According to HSE06, the (010) surface of In3P2Sb in Imm2 (12.9 Å film) has a computed smallest direct gap of 1.119 eV. At the PBEsol level, a (10-10) slab of silver lithium chloride (AgLiCl<sub>2</sub>) in R-3m, No. 166 (7.5-Å-thick slab) shows a surface energy of 0.25 J/m². At the r2SCAN level, a neutral missing phosphorus atom in Al<sub>4</sub>As<sub>2</sub>PSb in Pm, No. 6 (32 atoms per supercell) shows a net spin moment of the cell of 0.999 μB and a largest spin moment on one atom of 0.091 μB. At the PBE level, a neutral Al vacancy in MgCuAl2 in Cmcm (32-atom cell) shows a density of states within about 0.4 eV of the Fermi level of 0.305 states/eV per atom.